Simulation summary

| formula | space group | method | result |
|---|---|---|---|
| RbCdSbS3 | P21/m | r2SCAN+rVV10 | nearest neighbours (Sb–S) 2.43 Å; nearest neighbours (Cd–S) 2.52 Å; nearest neighbours (Rb–S) 3.35 Å |
| Tl6Mn3Br14 (thallium manganese bromide) | P1 | r2SCAN+U+rVV10 | nearest neighbours (Mn–Br) 2.47 Å; nearest neighbours (Tl–Br) 2.70 Å |
| C14H17N3 | P-1 | r2SCAN+rVV10 | nearest neighbours (C–H) 1.08 Å; nearest neighbours (C–N) 1.16 Å; nearest neighbours (C–C) 1.37 Å |
| FrScO2 (francium scandium oxide) | Pna21 | r²SCAN | nearest neighbours (Sc–O) 1.98 Å; nearest neighbours (Fr–O) 3.15 Å |
| C13H14Cl2N2O2RuS | P-1 | r2SCAN+rVV10 | nearest neighbours (H–C) 1.08 Å; nearest neighbours (N–O) 1.16 Å; nearest neighbours (N–C) 1.34 Å; nearest neighbours (C–C) 1.38 Å; nearest neighbours (O–S) 1.56 Å; nearest neighbours (N–Ru) 1.71 Å |
| La2NF2 | P-3m1 | r2SCAN+rVV10 | nearest neighbours (La–F) 2.51 Å; nearest neighbours (La–N) 2.62 Å |
| WMoTe3Se | P3m1 | r2SCAN+rVV10 | nearest neighbours (Mo–Se) 2.57 Å; nearest neighbours (Mo–Te) 2.71 Å; nearest neighbours (W–Te) 2.71 Å |
| intermetallic LaPtAu2 | C2/c | r²SCAN | nearest neighbours (Au–Au) 2.72 Å; nearest neighbours (Pt–Pt) 2.74 Å; nearest neighbours (La–Pt) 3.10 Å |